DFT results

r²SCAN with HSE06's shift run on amorphous Ge24As10Sb8Te58 (remark: a learned potential made the glass) finished: refractive index (1550 nm) = 4.594
r²SCAN with HSE06's shift run on glassy Ge-S-In-Te (30 at.% S, 20 at.% In and 13 at.% Te, balance Ge) (remark: a learned potential made the glass) finished: refractive index (1550 nm) = 3.994
r²SCAN with HSE06's shift run on amorphous As43Te30Se17S10 (remark: a learned potential made the glass) finished: refractive index (1550 nm) = 3.631
r²SCAN with HSE06's shift run on glassy Ge-Te-Se (30 at.% Te and 29 at.% Se, balance Ge) (remark: a learned potential made the glass) finished: refractive index (1550 nm) = 3.981
r²SCAN with HSE06's shift run on glassy Si-Te-Ge-Sb (30 at.% Te, 28 at.% Ge and 7 at.% Sb, balance Si) (remark: a learned potential made the glass) finished: refractive index (1550 nm) = 4.209
r²SCAN with HSE06's shift run on glassy Se-As-Ge-Te (20 at.% As, 17 at.% Ge and 6 at.% Te, balance Se) (remark: a learned potential made the glass) finished: refractive index (1550 nm) = 2.709
r²SCAN with HSE06's shift run on glassy Te-S-Si (34 at.% S and 8 at.% Si, balance Te) (remark: a learned potential made the glass) finished: refractive index (1550 nm) = 3.951
r²SCAN with HSE06's shift run on glassy Se-Ge-Ga-S (31 at.% Ge, 11 at.% Ga and 8 at.% S, balance Se) (remark: a learned potential made the glass) finished: refractive index (1550 nm) = 2.785